DFT results

formula, symmetry, theory, ΔE_RPA relative to the competing phase mixture [meV atom⁻¹]
Sc-Zr-Bi compound ScZr₂Bi, #63, the RPA on the rivals' mixture (on r2SCAN's orbitals), -22